According to r²SCAN, LuCu₄In [F4̄3m, No. 216] (+2.4% biaxial strain in the (001) plane) has a mass density of 9.806 g/cm^3, an average nearest-neighbor distance of 2.641 angstrom, a smallest first-neighbour distance of lutetium of 2.929 angstrom, a first-shell Lu bond distance (max.) of 3.106 angstrom and a perpendicular strain ε_⊥ along the (001) normal of -2.051 %.
According to r²SCAN, RuNiAl₂ [Cmmm, No. 65] has a mass density of 7.083 g/cm^3, an average nearest-neighbor distance of 2.508 angstrom, an a-axis length of 5.739 angstrom, a b-axis lattice constant of 11.55 angstrom, a lattice parameter c of 3.024 angstrom and a Ni-site bond length averaged over the 8 nearest neighbours of 2.536 angstrom.
According to PBEsol, Rb2O [P-3m1] has a mass density of 3.119 g/cm^3, an average nearest-neighbor distance of 2.729 angstrom, an a-axis length of 4.155 angstrom and a shortest Rb nearest-neighbor distance of 2.729 angstrom. Experimentally, Rb2O (cubic, Fm-3m) has a density of 4 g/cm³ (298 K).
At the r²SCAN level, La₂Se₃ [P3̄m1, No. 164] shows a mass density of 5.617 g/cm^3, an average nearest-neighbor distance of 3.002 angstrom, an a-axis length of 4.835 angstrom, a lattice parameter c of 7.517 angstrom and a mean first-shell distance ⟨R⟩ for the Se site of 3.112 angstrom. When La2Se3 (I-43d) is measured, the density is 6.32 g/cm³.
According to r²SCAN, LaVO₄ [I4₁/a, No. 88] has a mass density of 5.220 g/cm^3, an average nearest-neighbor distance of 1.851 angstrom, an a-axis length of 5.199 angstrom, a lattice parameter c of 11.95 angstrom and a V-site bond length averaged over the 4 nearest neighbours of 1.718 angstrom.
According to PBEsol, NaGaGeBrCl₅ [P1, No. 1] has a mass density of 3.073 g/cm^3, an average nearest-neighbor distance of 2.463 angstrom, an a-axis length of 6.147 angstrom, a b-axis lattice constant of 6.516 angstrom, a lattice parameter c of 6.559 angstrom and a Na-site bond length averaged over the 7 nearest neighbours of 3.073 angstrom.
According to HSE06, Rb₃TeH [Pm3̄m, No. 221] has a mass density of 3.583 g/cm^3, an average nearest-neighbor distance of 3.048 angstrom, an a-axis length of 5.630 angstrom and a Rb-site bond length averaged over the 2 nearest neighbours of 2.815 angstrom.
At the r²SCAN level, Ru₇Rh [Fmm2, No. 42] shows a mass density of 12.45 g/cm^3, an average nearest-neighbor distance of 2.638 angstrom, an a-axis length of 5.409 angstrom, a b-axis lattice constant of 8.533 angstrom, a lattice parameter c of 9.366 angstrom and a Rh-site bond length averaged over the 12 nearest neighbours of 2.676 angstrom.
According to r²SCAN, Cs₂K₂AgAuSb₂ [P1̄, No. 2] has a mass density of 4.900 g/cm^3, an average nearest-neighbor distance of 3.180 angstrom, an a-axis length of 6.418 angstrom, a b-axis lattice constant of 6.563 angstrom, a lattice parameter c of 7.557 angstrom and an average nearest-neighbor distance around Ag (CN = 2) of 2.690 angstrom.
At the r²SCAN level, Rb2TlNO4 [Imm2] shows a mass density of 5.347 g/cm^3, an average nearest-neighbor distance of 1.887 angstrom, an a-axis length of 5.694 angstrom, a b-axis lattice constant of 8.217 angstrom, a lattice parameter c of 6.018 angstrom and a N-site bond length averaged over the 4 nearest neighbours of 1.391 angstrom.
According to r²SCAN, ordered Ta₀.₂₅Nb₀.₇₅As [C2, No. 5] has a mass density of 8.993 g/cm^3, an average nearest-neighbor distance of 2.620 angstrom, an a-axis length of 4.886 angstrom, a b-axis lattice constant of 11.75 angstrom, a lattice parameter c of 4.886 angstrom and a β (conventional cell) of 90.06 deg.
At the r²SCAN level, NbW₂C [Cmcm, No. 63] shows a mass density of 14.63 g/cm^3, an average nearest-neighbor distance of 2.293 angstrom, an a-axis length of 3.104 angstrom, a b-axis lattice constant of 9.338 angstrom, a lattice parameter c of 7.403 angstrom and a W-site bond length averaged over the 5 nearest neighbours of 2.464 angstrom.
At the r²SCAN level, Rh3Zn [P63/mmc] shows a mass density of 11.38 g/cm^3, an average nearest-neighbor distance of 2.667 angstrom, an a-axis length of 5.361 angstrom, a lattice parameter c of 4.388 angstrom and a Rh-site bond length averaged over the 12 nearest neighbours of 2.684 angstrom.
At the PBEsol level, Li₂AlF₆ [P3̄m1, No. 164] shows a mass density of 1.620 g/cm^3, an average nearest-neighbor distance of 1.793 angstrom, an a-axis length of 5.640 angstrom, a lattice parameter c of 5.760 angstrom and a Li-site bond length averaged over the 12 nearest neighbours of 3.123 angstrom.
According to r²SCAN, IrCd₂ [Fm3̄m, No. 225] has a mass density of 10.88 g/cm^3, an average nearest-neighbor distance of 2.745 angstrom, an a-axis length of 6.339 angstrom and a Cd-site bond length averaged over the 4 nearest neighbours of 2.745 angstrom.
According to r²SCAN, HfScTi₂P₂ [P4mm, No. 99] has a mass density of 6.497 g/cm^3, an average nearest-neighbor distance of 2.635 angstrom, an average nearest-neighbor distance around Sc (CN = 5) of 2.721 angstrom and an average nearest-neighbor distance around Hf (CN = 5) of 2.721 angstrom.